Computed values

gaseous BH2(iBu) by PBE0-D3(BJ) -> permanent dipole moment 0.67 D, energy of the highest occupied molecular orbital -8.66 eV, theoretical H-L gap 7.43 eV, ZPE correction to the electronic energy 370.7 kJ mol⁻¹, S°_298 342 J/(mol K), harmonic vibrational frequency of the most intense IR band 2637 cm⁻¹
gaseous Sc(C2H5)Br2 by ωB97X-D3(BJ) -> total dipole moment 3.17 D
gaseous IrCp(CO)(PEt3) by PBE0-D3(BJ) -> permanent dipole moment 4.01 D, energy of the highest occupied molecular orbital -5.05 eV, theoretical H-L gap 4.69 eV, ZPE correction to the electronic energy 773.0 kJ mol⁻¹, S°_298 580 J/(mol K), harmonic vibrational frequency of the most intense IR band 2026 cm⁻¹
isolated neutral C–Re atom pair, for the lowest state found, signed by the polarity of the rhenium end by scalar-relativistic r2SCAN -> permanent dipole moment (PDM) at R = 0.5 Å -1.51 D, permanent dipole moment (PDM) at R = 0.6 Å -1.22 D, permanent dipole moment (PDM) at R = 0.7 Å -0.79 D, permanent dipole moment (PDM) at R = 0.8 Å -2.06 D, permanent dipole moment (PDM) at R = 0.9 Å 1.13 D, permanent dipole moment (PDM) at R = 1 Å -0.70 D
gaseous Ga(C8H19N2)Cl2 (C8H19N2 has SMILES CN(C)CC[N-]C(C)(C)C), from the crystal with space group P21, 2 formula units per primitive cell, hypothetical packing copied from the Al analogue by rev-vdW-DF2 -> permanent dipole moment 6.04 D, mean r(Ga–Cl) 2.186 Å, mean r(Ga–N) 1.984 Å
gaseous AlH2(nPr), name: dihydrido(propyl)aluminium by ωB97M-V without VV10//ωB97X-D3(BJ) -> permanent dipole moment 0.99 D
gaseous AlH2(NMe3), name: dihydrido(trimethylamine)aluminium by ωB97M-V without VV10//ωB97X-D3(BJ) -> permanent dipole moment 5.27 D
gaseous GeH2Et2, name: diethylgermane by ωB97M-V without VV10//ωB97X-D3(BJ) -> permanent dipole moment 0.75 D
isolated neutral Si–V atom pair, for the lowest state found, signed by the polarity of the vanadium end by scalar-relativistic r2SCAN -> permanent dipole moment (PDM) at R = 0.45 Å 5.75 D, permanent dipole moment (PDM) at R = 0.5 Å 5.14 D, permanent dipole moment (PDM) at R = 0.6 Å 3.16 D, permanent dipole moment (PDM) at R = 0.7 Å 2.34 D, permanent dipole moment (PDM) at R = 0.8 Å 2.07 D, permanent dipole moment (PDM) at R = 0.9 Å 2.31 D
gaseous AlBr2I by PBE0-D3(BJ) -> total dipole moment 0.35 D, HOMO level -8.10 eV, theoretical H-L gap 6.31 eV, zero-point correction 8.9 kJ mol⁻¹, absolute entropy at 298 K and standard pressure 361 J/(mol K)
gaseous MgCpH by PBE0-D3(BJ) -> permanent dipole moment 1.22 D, energy of the highest occupied molecular orbital -7.03 eV, theoretical H-L gap 6.78 eV, ZPE correction to the electronic energy 233.4 kJ mol⁻¹, S°_298 300 J/(mol K), harmonic vibrational frequency of the most intense IR band 311 cm⁻¹
gaseous Mo(OSiH2OSiH2OH)(OH)F4 by ωB97X-D3(BJ) -> total dipole moment 4.66 D
isolated neutral C–S atom pair, for the lowest state found, signed by the polarity of the sulfur end by scalar-relativistic r2SCAN -> permanent dipole moment (PDM) at R = 0.07 Å 3.47 D, permanent dipole moment (PDM) at R = 0.1 Å 3.84 D, permanent dipole moment (PDM) at R = 0.125 Å 3.81 D, permanent dipole moment (PDM) at R = 0.2 Å -3.42 D, permanent dipole moment (PDM) at R = 0.25 Å -3.37 D, permanent dipole moment (PDM) at R = 0.3 Å -3.34 D
an isolated pair of neutral Sc and Y atoms, lowest electronic state found, positive if the Y end is positive by scalar-relativistic r2SCAN -> permanent dipole moment (PDM) at R = 2 Å 0.18 D, permanent dipole moment (PDM) at R = 2.2 Å 0.19 D, permanent dipole moment (PDM) at R = 2.4 Å 1.72 D
isolated neutral Zn–I atom pair, for the lowest state found, signed by the polarity of the iodine end by scalar-relativistic r2SCAN -> permanent dipole moment (PDM) at R = 2.2 Å -0.99 D, permanent dipole moment (PDM) at R = 2.4 Å -1.76 D
gaseous In(acac)(Me)2, from the crystal with space group P-1, 2 formula units per primitive cell by rev-vdW-DF2 -> permanent dipole moment 1.47 D, mean r(In–O) 2.196 Å, mean r(In–C) 2.155 Å
isolated neutral V–Xe atom pair, for the lowest state found, signed by the polarity of the xenon end by scalar-relativistic r2SCAN -> permanent dipole moment (PDM) at R = 1.3 Å -0.60 D, permanent dipole moment (PDM) at R = 1.4 Å -1.24 D, permanent dipole moment (PDM) at R = 1.5 Å -1.26 D, permanent dipole moment (PDM) at R = 1.6 Å -1.07 D, permanent dipole moment (PDM) at R = 1.8 Å -0.48 D, permanent dipole moment (PDM) at R = 2 Å 0.33 D
an isolated pair of neutral Ca and Re atoms, lowest electronic state found, positive if the Re end is positive by scalar-relativistic r2SCAN -> permanent dipole moment (PDM) at R = 0.3 Å 1.67 D, permanent dipole moment (PDM) at R = 0.35 Å 1.81 D, permanent dipole moment (PDM) at R = 0.4 Å 1.54 D, permanent dipole moment (PDM) at R = 0.45 Å 0.85 D, permanent dipole moment (PDM) at R = 0.5 Å -0.20 D, permanent dipole moment (PDM) at R = 0.6 Å -1.12 D
isolated neutral Sc–As atom pair, for the lowest state found, signed by the polarity of the arsenic end by scalar-relativistic r2SCAN -> permanent dipole moment (PDM) at R = 0.25 Å -1.55 D, permanent dipole moment (PDM) at R = 0.3 Å -2.44 D, permanent dipole moment (PDM) at R = 0.35 Å -2.97 D, permanent dipole moment (PDM) at R = 0.4 Å -4.08 D, permanent dipole moment (PDM) at R = 0.45 Å -3.98 D, permanent dipole moment (PDM) at R = 0.5 Å -3.02 D
gaseous Ga(OH) by PBE0-D3(BJ) -> permanent dipole moment 1.39 D, energy of the highest occupied molecular orbital -7.16 eV, theoretical H-L gap 5.98 eV, ZPE correction to the electronic energy 30.0 kJ mol⁻¹, S°_298 247 J/(mol K), harmonic vibrational frequency of the most intense IR band 633 cm⁻¹
isolated neutral Rb–Ba atom pair, for the lowest state found, signed by the polarity of the barium end by scalar-relativistic r2SCAN -> permanent dipole moment (PDM) at R = 1.4 Å -0.75 D, permanent dipole moment (PDM) at R = 1.5 Å -0.60 D, permanent dipole moment (PDM) at R = 1.6 Å -0.27 D, permanent dipole moment (PDM) at R = 1.8 Å 0.30 D, permanent dipole moment (PDM) at R = 2 Å 0.25 D, permanent dipole moment (PDM) at R = 2.2 Å -1.46 D
gaseous Hf(OSi(NH2)3)(MeCp)2(CH3) by ωB97X-D3(BJ) -> total dipole moment 0.91 D
isolated neutral C–Zn atom pair, for the lowest state found, signed by the polarity of the zinc end by scalar-relativistic r2SCAN -> permanent dipole moment (PDM) at R = 0.4 Å -1.05 D, permanent dipole moment (PDM) at R = 0.45 Å -0.02 D, permanent dipole moment (PDM) at R = 0.5 Å -1.19 D, permanent dipole moment (PDM) at R = 0.6 Å -1.69 D, permanent dipole moment (PDM) at R = 0.7 Å -1.54 D, permanent dipole moment (PDM) at R = 0.8 Å 0.60 D
gaseous RuO3(OSi(OSiH3)3)F by ωB97X-D3(BJ) (remark: a species has a lower, rearranged form) -> total dipole moment 2.43 D